DFT results

Compound; Symmetry; Method; Result
YScPtAg; P4mm; DFT-r2SCAN; "Pt-site V_zz -8.09 ×10²¹ V/m²; Pt-site field-gradient asymmetry parameter 0.00"
HfNiRhPt; Pmmm; DFT-r2SCAN; "Hf-site V_zz -4.31 ×10²¹ V/m²; Hf-site field-gradient asymmetry parameter 0.72; size of the Hf NMR quadrupolar coupling C_Q 351 MHz; highest Hf NQR frequency 71.0 MHz"
CuIr2Te4; Fd-3m; DFT-r2SCAN; "Ir-site V_zz -9.88 ×10²¹ V/m²; Ir-site field-gradient asymmetry parameter 0.00; size of the Ir NMR quadrupolar coupling C_Q 195 MHz; highest Ir NQR frequency 97.4 MHz"
SrCa2Pd6PtB2; R-3m; DFT-r2SCAN; "Pt-site V_zz -29.1 ×10²¹ V/m²; Pt-site field-gradient asymmetry parameter 0.00"
Ta2Ni2Ir; P4/mbm; DFT-r2SCAN; "Ta-site V_zz 4.63 ×10²¹ V/m²; Ta-site field-gradient asymmetry parameter 0.96; highest Ta NQR frequency 68.5 MHz"
Nb2IrB2; Immm; DFT-r2SCAN; "Ir-site V_zz 9.79 ×10²¹ V/m²; Ir-site field-gradient asymmetry parameter 0.27"
rutile osmium dioxide; -; DFT-r2SCAN; "Os-site V_zz -26.1 ×10²¹ V/m²; Os-site field-gradient asymmetry parameter 0.14; size of the Os NMR quadrupolar coupling C_Q 543 MHz; highest Os NQR frequency 272 MHz"
Sc4IrAg; F-43m; DFT-r2SCAN; "Ir-site V_zz 23.8 ×10²¹ V/m²; Ir-site field-gradient asymmetry parameter 0.00; size of the Ir NMR quadrupolar coupling C_Q 469 MHz; highest Ir NQR frequency 234 MHz"
Nb2RuAu; I4/mmm; DFT-r2SCAN; "Au-site V_zz 2.70 ×10²¹ V/m²; Au-site field-gradient asymmetry parameter 0.00; size of the Au NMR quadrupolar coupling C_Q 35.7 MHz; highest Au NQR frequency 17.9 MHz"
Cs3Hg2CdCl9; P-3m1; r2SCAN+rVV10; "Hg-site V_zz -0.20 ×10²¹ V/m²; Hg-site field-gradient asymmetry parameter 0.00; size of the Hg NMR quadrupolar coupling C_Q 1.88 MHz; highest Hg NQR frequency 0.938 MHz"
GdPt2; Fd-3m; DFT-r2SCAN; "Pt-site V_zz -23.5 ×10²¹ V/m²; Pt-site field-gradient asymmetry parameter 0.00"
FrHgPo; Immm; r2SCAN+rVV10; "Hg-site V_zz 53.7 ×10²¹ V/m²; Hg-site field-gradient asymmetry parameter 0.22; size of the Hg NMR quadrupolar coupling C_Q 502 MHz; highest Hg NQR frequency 253 MHz"
TaVNiIr; Pmmm; DFT-r2SCAN; "Ir-site V_zz -7.96 ×10²¹ V/m²; Ir-site field-gradient asymmetry parameter 0.08; size of the Ir NMR quadrupolar coupling C_Q 157 MHz; highest Ir NQR frequency 78.6 MHz"
Ba2AuAs2; C2/m; r2SCAN+rVV10; "Au-site V_zz 45.0 ×10²¹ V/m²; Au-site field-gradient asymmetry parameter 0.31; size of the Au NMR quadrupolar coupling C_Q 595 MHz; highest Au NQR frequency 302 MHz"
LaPt4Zn; F-43m; DFT-r2SCAN; "Pt-site V_zz -27.4 ×10²¹ V/m²; Pt-site field-gradient asymmetry parameter 0.00"
Co4RhPt3; C2/m; DFT-r2SCAN; Rh-site V_zz -1.43 ×10²¹ V/m²